Simulation summary

oxidation of the In–As bond in InAs (modeled as the cluster In(OH)<sub>2</sub>(H<sub>2</sub>O)-AsH<sub>2</sub>) by H<sub>2</sub>O<sub>2</sub> together with H<sub>3</sub>O⁺ in water, 3 more explicit waters, c(etchant) = 1 mol/L, etchant preassembled, oxidation in multiple steps by ωB97M-V/C-PCM//B3LYP-D4 (remark: this method missed its lab check; includes the metal's uptake of water; the metal may hold too few waters) => Gibbs energy ΔG of the post-reactive complex relative to the reactants at infinite separation (25 °C) -348.1 kJ/mol
Si–O bond-breaking reaction of H<sub>3</sub>PO<sub>4</sub> with the aluminum silicate cluster Si(OH)<sub>3</sub>-OAl(OH)<sub>2</sub>(H<sub>2</sub>O) in water, 3 additional explicit water molecules, 1 M etchant, associative mechanism by ωB97M-V/SMD//B3LYP-D4 (remark: this method missed its lab check; includes the metal's uptake of water; the metal may hold too few waters; forms with a further bridge, which can be much lower, were left out) => Gibbs energy ΔG of the post-reactive complex relative to the reactants at infinite separation (25 °C) -2.3 kJ/mol
aqueous cleavage of the Ga-O bond of [Ga(OH)3-OSi(OH)3]⁻ (a cluster model of a silicate of Ga) by HF with H3O⁺, 3 more waters included explicitly, 1 mol dm⁻³ etchant with its components already associated, metal first takes up the new ligand by r2SCAN-D4/SMD//B3LYP-D4 (remark: this method missed its lab check; includes the metal's uptake of water; the metal may hold too few waters; forms with a further bridge, which can be much lower, were left out) => Gibbs energy ΔG of the post-reactive complex relative to the reactants at infinite separation (25 °C) -50.1 kJ/mol
strained SiO<sub>2</sub> etching by OH⁻(aq) (ring cluster Si(OH)<sub>2</sub>O(SiH<sub>2</sub>O), Si-O bond broken at Si(OH)<sub>2</sub>-O), 3 additional explicit water molecules, 1 M etchant, associative mechanism by DLPNO-CCSD(T)/CBS//B3LYP-D4 plus ωB97M-V/SMD solvation (remark: this method missed its lab check) => Gibbs energy ΔG of the post-reactive complex relative to the reactants at infinite separation (25 °C) -116.4 kJ/mol
the aqueous cleavage of the Si-N bond of Si(CH3)(NH2)2-NHSiH3 (a cluster model of SiCN) by HF2⁻, 3 further explicit waters, etchant at 1 mol/L, associative path by r2SCAN-D4/SMD//B3LYP-D4 (remark: this method missed its lab check) => Gibbs energy ΔG of the post-reactive complex relative to the reactants at infinite separation (25 °C) -14.6 kJ/mol
wet-etch step in which water, with the help of H<sub>3</sub>PO<sub>4</sub>(aq), cleaves the Si-O bond of SiF<sub>3</sub>-OB(OH)<sub>2</sub> (model cluster for borosilicate glass), 3 additional explicit water molecules, 1 M etchant, associative mechanism by PBE0-D3(BJ)/SMD//B3LYP-D4 (remark: this method missed its lab check) => Gibbs energy ΔG of the post-reactive complex relative to the reactants at infinite separation (25 °C) -1.9 kJ/mol
Ge–Si bond cleavage in Ge(SiH<sub>3</sub>)<sub>2</sub>F-SiH<sub>3</sub> (a cluster model of SiGe) by OH⁻ in aqueous solution, 3 additional explicit water molecules, 1 M etchant, associative mechanism by r2SCAN-D4/SMD//B3LYP-D4 (remark: this method missed its lab check) => Gibbs energy ΔG of the post-reactive complex relative to the reactants at infinite separation (25 °C) -14.1 kJ/mol
aqueous cleavage of the B-O bond of B(OH)2-OSi(OH)3 (a cluster model of borosilicate glass) by water (helped by F⁻), 3 additional explicit water molecules, 1 M etchant, associative mechanism by LC-ωPBE-D3(BJ)/SMD//B3LYP-D4 (remark: this method missed its lab check) => Gibbs energy ΔG of the post-reactive complex relative to the reactants at infinite separation (25 °C) 7.9 kJ/mol
Si–O bond cleavage in Si(OSiH<sub>3</sub>)<sub>3</sub>-OH (a cluster model of SiO<sub>2</sub>) by HF in aqueous solution, 3 additional explicit water molecules, 1 M etchant, associative mechanism by PBE0-D3(BJ)/SMD//B3LYP-D4 (remark: this method missed its lab check) => Gibbs energy ΔG of the post-reactive complex relative to the reactants at infinite separation (25 °C) 18.3 kJ/mol
V–O bond cleavage in VO(OH)<sub>2</sub>-OVO(OH)<sub>2</sub> (a cluster model of V<sub>2</sub>O<sub>5</sub>) by HF<sub>2</sub>⁻ in aqueous solution, explicit solvation by 3 further H2O, 1 mol dm⁻³ etchant, mechanism in which the metal first coordinates the new ligand by ωB97M-V/SMD//B3LYP-D4 (remark: this method missed its lab check; includes the metal's uptake of water; the metal may hold too few waters; forms with a further bridge, which can be much lower, were left out) => Gibbs energy ΔG of the post-reactive complex relative to the reactants at infinite separation (25 °C) 1.1 kJ/mol
aqueous scission of the silicon–oxygen bond in SiF<sub>3</sub>-OSiF<sub>3</sub> (a molecular model for SiO<sub>2</sub>) by HF in the presence of H<sub>3</sub>O⁺, associative mechanism, 3 additional explicit waters, preformed etchant complex at 1 mol/L by LC-ωPBE-D3(BJ)/SMD//B3LYP-D4 (remark: this method missed its lab check) => Gibbs energy ΔG of the post-reactive complex relative to the reactants at infinite separation (25 °C) 33.6 kJ/mol
the aqueous cleavage of the Si-H bond of SiH3-H by OH⁻, 3 further explicit waters, etchant at 1 mol/L, associative path by DLPNO-CCSD(T)/CBS//B3LYP-D4 plus ωB97M-V/SMD solvation (remark: this method missed its lab check) => Gibbs energy ΔG of the post-reactive complex relative to the reactants at infinite separation (25 °C) -72.2 kJ/mol
breaking of the Si-O bond of Si(OH)<sub>3</sub>-OH with H<sub>3</sub>PO<sub>4</sub> as the aqueous etchant, 3 additional explicit water molecules, 1 M etchant, associative mechanism by ωB97M-V/C-PCM//B3LYP-D4 (remark: this method missed its lab check) => Gibbs energy ΔG of the post-reactive complex relative to the reactants at infinite separation (25 °C) 6.0 kJ/mol
the aqueous cleavage of the B-N bond of B(OH)2-NHSiH3 (a cluster model of SiBN) by HF, 3 further explicit waters, etchant at 1 mol/L, associative path by ωB97M-V/SMD//B3LYP-D4 (remark: this method missed its lab check) => Gibbs energy ΔG of the post-reactive complex relative to the reactants at infinite separation (25 °C) -3.6 kJ/mol
the aqueous cleavage of the In-N bond of In(OH)2(H2O)-NHIn(OH)2(H2O) (a cluster model of InN) by H3PO4, 3 further explicit waters, etchant at 1 mol/L, a path on which the metal first binds the new group by PBE0-D3(BJ)/SMD//B3LYP-D4 (remark: this method missed its lab check; includes the metal's uptake of water; the metal may hold too few waters; forms with a further bridge, which can be much lower, were left out) => Gibbs energy ΔG of the post-reactive complex relative to the reactants at infinite separation (25 °C) -78.7 kJ/mol
Sc–O bond cleavage in Sc(OH)<sub>2</sub>(H<sub>2</sub>O)-OSc(OH)<sub>2</sub>(H<sub>2</sub>O) (a cluster model of Sc<sub>2</sub>O<sub>3</sub>) by HF in aqueous solution, explicit solvation by 3 further H2O, 1 mol dm⁻³ etchant, mechanism in which the metal first coordinates the new ligand by LC-ωPBE-D3(BJ)/SMD//B3LYP-D4 (remark: this method missed its lab check; includes the metal's uptake of water; the metal may hold too few waters; forms with a further bridge, which can be much lower, were left out) => Gibbs energy ΔG of the post-reactive complex relative to the reactants at infinite separation (25 °C) -88.0 kJ/mol
OH⁻ attack on Si(OH)<sub>3</sub>-H in water leading to Si–H cleavage, 3 additional explicit water molecules, 1 M etchant, associative mechanism by ωB97M-V/SMD//B3LYP-D4 (remark: this method missed its lab check) => Gibbs energy ΔG of the post-reactive complex relative to the reactants at infinite separation (25 °C) -96.3 kJ/mol
the aqueous cleavage of the Ta-O bond of TaO(OH)2-OTaO(OH)2 (a cluster model of Ta2O5) by HF with H3O⁺, 3 further explicit waters, etchant at 1 mol/L, its parts already together, a path on which the metal first binds the new group by ωB97M-V/C-PCM//B3LYP-D4 (remark: this method missed its lab check; includes the metal's uptake of water; the metal may hold too few waters; forms with a further bridge, which can be much lower, were left out) => Gibbs energy ΔG of the post-reactive complex relative to the reactants at infinite separation (25 °C) -127.2 kJ/mol
the aqueous cleavage of the Si-N bond of Si(NH2)F2-NHSiH3 (a cluster model of silicon nitride) by OH⁻, 3 further explicit waters, etchant at 1 mol/L, associative path by DLPNO-CCSD(T)/CBS//B3LYP-D4 plus ωB97M-V/SMD solvation (remark: this method missed its lab check) => Gibbs energy ΔG of the post-reactive complex relative to the reactants at infinite separation (25 °C) -63.7 kJ/mol
Si–N bond rupture upon HF attack on the silicon nitride model compound Si(NH<sub>2</sub>)<sub>2</sub>F-NHSiH<sub>3</sub> in aqueous media, 6 additional explicit water molecules, 1 M etchant, associative mechanism by r2SCAN-D4/SMD//B3LYP-D4 (remark: this method missed its lab check) => Gibbs energy ΔG of the post-reactive complex relative to the reactants at infinite separation (25 °C) -106.6 kJ/mol
the aqueous cleavage of the Si-Si bond of Si(SiH3)(OH)F-SiH3 (a cluster model of silicon) by HF2⁻, 3 further explicit waters, etchant at 1 mol/L, associative path by ωB97M-V/SMD//B3LYP-D4 (remark: this method missed its lab check) => Gibbs energy ΔG of the post-reactive complex relative to the reactants at infinite separation (25 °C) -134.0 kJ/mol
the aqueous cleavage of the Si-O bond of Si(OH)3-OB(OH)3⁻ (a cluster model of borosilicate glass) by water (helped by H3PO4), 3 further explicit waters, etchant at 1 mol/L, associative path by PBE0-D3(BJ)/SMD//B3LYP-D4 (remark: this method missed its lab check) => Gibbs energy ΔG of the post-reactive complex relative to the reactants at infinite separation (25 °C) -19.7 kJ/mol
the aqueous cleavage of the Ga-P bond of GaCl2(H2O)-PH2 (a cluster model of GaP) by H3PO4, 3 further explicit waters, etchant at 1 mol/L, a path on which the metal first binds the new group by LC-ωPBE-D3(BJ)/SMD//B3LYP-D4 (remark: this method missed its lab check; includes the metal's uptake of water; the metal may hold too few waters) => Gibbs energy ΔG of the post-reactive complex relative to the reactants at infinite separation (25 °C) -24.2 kJ/mol
NH<sub>3</sub>-facilitated reaction of water with SiH(SiH<sub>3</sub>)<sub>2</sub>-SiH<sub>3</sub> (a silicon cluster model) that breaks the Si–Si bond in aqueous solution, 3 additional explicit water molecules, 1 M etchant, associative mechanism by LC-ωPBE-D3(BJ)/SMD//B3LYP-D4 (remark: this method missed its lab check) => Gibbs energy ΔG of the post-reactive complex relative to the reactants at infinite separation (25 °C) -21.7 kJ/mol
the aqueous cleavage of the Al-O bond of Al(OH)F(H2O)-OAl(OH)2(H2O) (a cluster model of Al2O3) by H2O2 (keeping its O-O bond), 3 further explicit waters, etchant at 1 mol/L, a path on which the metal first binds the new group by ωB97M-V/SMD//B3LYP-D4 (remark: this method missed its lab check; includes the metal's uptake of water; the metal may hold too few waters; forms with a further bridge, which can be much lower, were left out) => Gibbs energy ΔG of the post-reactive complex relative to the reactants at infinite separation (25 °C) 17.1 kJ/mol
the aqueous cleavage of the Ga-O bond of Ga(OH)F(H2O)-OGa(OH)2(H2O) (a cluster model of Ga2O3) by HF2⁻, 3 further explicit waters, etchant at 1 mol/L, a path on which the metal first binds the new group by r2SCAN-D4/SMD//B3LYP-D4 (remark: this method missed its lab check; includes the metal's uptake of water; the metal may hold too few waters; forms with a further bridge, which can be much lower, were left out) => Gibbs energy ΔG of the post-reactive complex relative to the reactants at infinite separation (25 °C) -46.2 kJ/mol
wet-etch reaction in which aqueous HF<sub>2</sub>⁻ breaks the Ge-Ge bond of germanium modeled as a GeH(OH)<sub>2</sub>-GeH<sub>3</sub> cluster, 3 additional explicit water molecules, 1 M etchant, associative mechanism by ωB97M-V/C-PCM//B3LYP-D4 (remark: this method missed its lab check) => Gibbs energy ΔG of the post-reactive complex relative to the reactants at infinite separation (25 °C) -21.0 kJ/mol
Si–Sn bond cleavage in SiH<sub>2</sub>(OH)-SnH<sub>3</sub> (a cluster model of SiGeSn) by HF in aqueous solution, 3 additional explicit water molecules, 1 M etchant, associative mechanism by ωB97M-V/C-PCM//B3LYP-D4 (remark: this method missed its lab check) => Gibbs energy ΔG of the post-reactive complex relative to the reactants at infinite separation (25 °C) -76.3 kJ/mol
Ge-Ge bond cleavage by F⁻ in the germanium cluster model GeH<sub>2</sub>(OH)-GeH<sub>3</sub> in water, 3 additional explicit water molecules, 1 M etchant, associative mechanism by LC-ωPBE-D3(BJ)/SMD//B3LYP-D4 (remark: this method missed its lab check) => Gibbs energy ΔG of the post-reactive complex relative to the reactants at infinite separation (25 °C) 47.1 kJ/mol
the aqueous cleavage of the Si-Si bond of Si(OH)3-SiH3 (a cluster model of silicon) by F⁻, 4 further explicit waters, etchant at 1 mol/L, associative path by ωB97M-V/C-PCM//B3LYP-D4 (remark: this method missed its lab check) => Gibbs energy ΔG of the post-reactive complex relative to the reactants at infinite separation (25 °C) -98.8 kJ/mol
OH⁻-mediated Si–N bond breaking in the Si(NH<sub>2</sub>)<sub>2</sub>F-NHSiH<sub>3</sub> cluster model of silicon nitride in water, 2 additional explicit water molecules, 1 M etchant, associative mechanism by ωB97M-V/SMD//B3LYP-D4 (remark: this method missed its lab check) => Gibbs energy ΔG of the post-reactive complex relative to the reactants at infinite separation (25 °C) -33.8 kJ/mol
aqueous cleavage of the Si-O bond of SiF3-OSO2OH (a cluster model of SiO2 in sulfuric acid) by water, microsolvated by 3 additional waters, in pure water, associative channel by ωB97M-V/C-PCM//B3LYP-D4 (remark: this method missed its lab check) => Gibbs energy ΔG of the post-reactive complex relative to the reactants at infinite separation (25 °C) -47.9 kJ/mol